When the band of the rock of CH3 bonded to C (mixed with the Si-O stretch of O bonded to Al and Si; the 2nd highest in wavenumber of 5 such; 3 modes per cell) at the reacting site after the step O-SiMe3* + [AlMe2(OiPr)]2 → O-Al2Me3(OiPr)2* + SiMe4 (earlier: SiMe3(NMe2) binds at O-H and loses NMe2 as HNMe2) on Q³ α-cristobalite SiO2(101) surface (4.9 SiOH nm⁻²) (1.6 nm² surface cell) is calculated with rev-vdW-DF2 (remark: not checked against measurements; the product may have lower forms), the IR intensity per cell with the field normal to the surface is 230 km/mol.